Simulation summary

| compound | symmetry | case | method | result |
|---|---|---|---|---|
| Fe1 Mn1 Sn4 | I422 | - | r²SCAN | N_3d(E_F) of Mn in states/(eV·Mn atom) 0.67; N_3d(E_F) of Fe in states/(eV·Fe atom) 0.72; N_5s(E_F) of Sn in states/(eV·Sn atom) 0.040; N_5p(E_F) of Sn in states/(eV·Sn atom) 0.27 |
| O6 Rh1 Sc3 | R-3 | - | r²SCAN | effective hole mass parallel to the ab plane 3.4 m_e; effective hole mass along the crystallographic c axis 4.8 m_e |
| C10H12N2 | P21/c | - | r²SCAN+rVV10 | C 2p orbital occupancy per atom 2.9; band center ε_2p − E_VBM of occupied C states -4.94 eV; H 1s orbital occupancy per atom 0.7; band center ε_1s − E_VBM of occupied H states -6.60 eV; N 2p orbital occupancy per atom 3.5; band center ε_2p − E_VBM of occupied N states -6.25 eV |
| Sr2Ca2CoFe3O12 | Pm | - | r²SCAN+U | Co 3d orbital occupancy per atom 6.7; occupied Co 3d band center relative to the Fermi level -5.18 eV; Fe 3d orbital occupancy per atom 5.6; occupied Fe 3d band center relative to the Fermi level -6.06 eV; O 2p orbital occupancy per atom 5.1; occupied O 2p band center relative to the Fermi level -2.69 eV |
| Li2US3 | C2/m | - | r²SCAN | mean atomic volume 20 Å³ per atom |
| C1 Zn23 Zr6 | Fm-3m | - | r²SCAN | stiffness matrix element C11 164 GPa; stiffness matrix element C12 93.7 GPa; stiffness matrix element C44 80.1 GPa |
| Pb2 Pd3 Se2 | R-3m | - | r²SCAN | bulk modulus K 64 GPa |
| SrCuIn | C2/m | - | r²SCAN | average volume of strontium atoms by Bader partitioning 21.1 Å³; average volume of copper atoms by Bader partitioning 23.1 Å³; average volume of indium atoms by Bader partitioning 32.5 Å³ |
| Rh1 Y2 Zn2 | C2/c | - | r²SCAN | stiffness matrix element C11 111 GPa; stiffness matrix element C12 57.9 GPa; stiffness matrix element C13 63.6 GPa; stiffness matrix element C22 109 GPa; stiffness matrix element C23 79.5 GPa; stiffness matrix element C33 107 GPa |
| C8H16CuIN2 | C2221 | - | r²SCAN+rVV10 | N 2p orbital occupancy per atom 3.6; band center ε_2p − E_VBM of occupied N states -6.28 eV; H 1s orbital occupancy per atom 0.6; band center ε_1s − E_VBM of occupied H states -6.38 eV; Cu 3d orbital occupancy per atom 9.8; band center ε_3d − E_VBM of occupied Cu states -1.23 eV |
| Al3 Au3 Sr1 | Pmmn | - | r²SCAN | EFG V_zz (Sr) -1.69 ×10²¹ V/m²; η_Q(Sr) 0.93; abs(C_Q) for Sr 12.4 MHz; highest NQR transition frequency for Sr 1.92 MHz |
| F3 H1 Hg1 | P21/c | - | r²SCAN | electron effective mass along c 0.36 m_e; electron effective mass along b 0.46 m_e; m_e* (⊥ bc) 0.55 m_e |
| Ga1 Pd3 Sr4 | Pmm2 | - | r²SCAN | formation enthalpy -0.6 eV atom⁻¹ |
| Rh1 Si2 Y2 | C2/m | - | r²SCAN | d_NN(Rh–Si) 2.42 Å; shortest Si–Si distance 2.54 Å; d_NN(Y–Si) 2.89 Å |
| H2Se | Pbcm | - | r²SCAN with spin–orbit coupling | SOC-induced valence-band spin splitting 0.00 meV; linear-in-k valence-band spin-splitting parameter 0.00 eV Å; spin-splitting energy ΔE (CB) 0.00 meV; k-linear conduction-band spin-splitting coefficient 0.00 eV Å |
| Pd2 Pt1 Sn8 | P-1 | 119Sn Mössbauer spectrum | r²SCAN | average Mössbauer isomer shift (IS) referenced to CaSnO3 or SnO2 2.34 mm/s |
| CaGa3Al | I4mm | - | r²SCAN | d_NN(Ga–Al) 2.48 Å; d_NN(Ca–Ga) 3.28 Å |
| Co2 Fe1 Ir1 | P4/mmm | - | r²SCAN | stiffness matrix element C11 410 GPa; stiffness matrix element C12 81.1 GPa; stiffness matrix element C13 194 GPa; stiffness matrix element C33 293 GPa; stiffness matrix element C44 156 GPa; stiffness matrix element C66 21.4 GPa |
| SrCu7Zn5 | Imm2 | - | r²SCAN | Drude plasma energy ħΩ_p 5.64 eV; RMS Fermi velocity 7.49 ×10⁵ m/s; interconnect figure of merit ρλ 12.2 ×10⁻¹⁶ Ω m²; ħω_p,min 5.29 eV; ω_p,max 5.96 eV; ρ_0λ along the best axis 10.9 ×10⁻¹⁶ Ω m² |
| YGaTeO6 | P-31c | - | r²SCAN | pressure coefficient of the band gap dE_g/dP 44.7 meV/GPa; calculated band-gap deformation potential dE_g/d ln V -7.02 eV; calculated volume deformation potential of the minimum direct band gap -7.29 eV; bulk modulus B 157 GPa |
| CsFePdF6 | P312 | - | r²SCAN+U | mean atomic volume 19 Å³ per atom |
| Cu3 Ru1 Zr4 | P4/mmm | 99Ru Mössbauer spectrum | r²SCAN | ruthenium isomer shift referenced to metallic ruthenium 0.25 mm/s; quadrupolar coupling constant at the Ru nucleus -0.20 mm/s; EFG V_zz (Ru) -2.64 ×10²¹ V/m²; η_Q(Ru) 0.00 |
| YbPdGe | Imm2 | - | r²SCAN | d_NN(Pd–Ge) 2.54 Å; d_NN(Yb–Pd) 2.93 Å; d_NN(Yb–Ge) 3.00 Å |
| Rb1 Sn1 | I41/acd | - | r²SCAN | r2SCAN band gap without spin-orbit coupling 1.11 eV |
| Ag1 C2 Ca1 O6 | C2/c | - | HSE06 | highest Ag on-site moment magnitude within atom-centered spheres 0.46 μB |
| Cu1 Pd2 Pt6 | P-6m2 | - | r²SCAN | mean atomic volume 15 Å³ per atom |
| B2 Ba1 F2 O6 Zn3 | P-3 | - | r²SCAN | conduction-band effective mass 0.46 m_e |
| Ag6 Al1 Ga5 | C2/m | - | r²SCAN | hyperbolic spectral bandwidth Δ(ħω) 0.00 eV; interband ε_2 averaged over 800–2500 nm 39 |
| half-Heusler DyPtBi | - | - | r²SCAN | spectral reflectance R(λ) at 450 nm 53 %; spectral reflectance R(λ) at 550 nm 49 %; spectral reflectance R(λ) at 633 nm 49 %; spectral reflectance R(λ) at 650 nm 49 % |
| H7 N2 O5 P1 V1 | P21 | - | r²SCAN+U+rVV10 shifted to the HSE06 gap | refractive index at 589 nm at 29° to the c axis 1.65; refractive index along the b axis at 589 nm 1.69; refractive index at 589 nm for light polarized at 29° to a 1.78 |
| In3 Mg6 Ni1 | Pnnm | - | r²SCAN | N(E_F) 0.36 per eV per atom |
| Cu2 Ge2 Li3 | R-3m | - | r²SCAN | spectral reflectance R(λ) at 450 nm 37 %; spectral reflectance R(λ) at 550 nm 43 %; spectral reflectance R(λ) at 633 nm 64 %; spectral reflectance R(λ) at 650 nm 66 % |